DFT results

Hf2MoZn2 (Cmmm)
functional: PET-MAD-S 1.6 (machine-learned potential)
B<sub>0</sub>: 120 GPa

Co1 Ni6 Pt7 (C2/m), Pd<sub>Pt</sub> (site 1 of 4), 1 in 21
functional: DFT (r2SCAN)
density of states within about 0.4 eV of the Fermi energy: 0.945 states/eV per atom
degree of spin polarisation around E<sub>F</sub>: -59.00 %
cell spin magnetic moment: 31.33 μ_B
largest on-site spin moment: 2.277 μ_B

Rh2NiAl3 (P4/mmm)
functional: hybrid DFT (HSE06)
density of states within about 0.4 eV of the Fermi energy: 0.260 states/eV per atom
VRH shear modulus G: 104.2 GPa
Young's modulus (Voigt–Reuss–Hill average): 266.5 GPa
C<sub>11</sub>: 302.6 GPa
C<sub>12</sub>: 160.8 GPa
C<sub>13</sub>: 137.1 GPa

Ga1 Sn1 Ti4 (P-6m2), Al<sub>Ga</sub>, 1 in 6
functional: hybrid DFT (HSE06)
ΔE<sub>sub</sub>: 0.21 eV

V1 W2 (001) surface (I4/mmm), 13.9 Å film
functional: DFT (LDA)
specific surface energy: 4.87 J m-2

F1 Se2 Sr1 Y1 (100) surface (P4/nmm), 6.1 Å film
functional: PET-MAD-S 1.6+D3(BJ) (machine-learned potential)
specific surface energy: 1.01 J m-2

Hf1 In1 Sc2 (P4/mmm)
functional: DFT (r2SCAN)
density of states within about 0.2 eV of the Fermi energy: 0.881 states/eV per atom
average electron speed at the Fermi level: 3.432 10⁵ m/s

CdI2-type SiS<sub>2</sub> (P-3m1), 2D form, 1 layer
functional: HSE06+D3
remark: doubtful: two programs disagree under rVV10
direction-averaged hole mass m<sub>h</sub> (harmonic mean): 0.311 m0

Ca2 Ga4 Ir3 Zn1 (P-4m2), Cd<sub>Ga</sub> (site 2 of 3), 1 in 16
functional: r²SCAN+SOC
density of states within about 0.4 eV of the Fermi energy: 0.438 states/eV per atom

Cu1 Ni1 Ru1 W1 (Pmmm)
functional: DFT (PBEsol)
transverse sound velocity v<sub>t</sub> of the polycrystalline aggregate: 2.699 km s⁻¹
Θ<sub>D</sub> (elastic): 386.9 K

Mo1 O6 Ti1 V1 (P4<sub>2</sub>nm)
functional: MACE-MPA-0 (machine-learned potential)
remark: doubtful: it relaxed to a cell whose proportions differ from the given one's by over 8%
VRH shear modulus G: 81.64 GPa
Young's modulus (Voigt–Reuss–Hill average): 217.5 GPa
C<sub>11</sub>: 272.1 GPa
C<sub>12</sub>: 183.8 GPa
C<sub>13</sub>: 172.3 GPa
C<sub>33</sub>: 353.0 GPa

TlSe-type InGaTe<sub>2</sub> (I4/mcm)
functional: hybrid DFT (HSE06)
calculated bandgap: 0.22 eV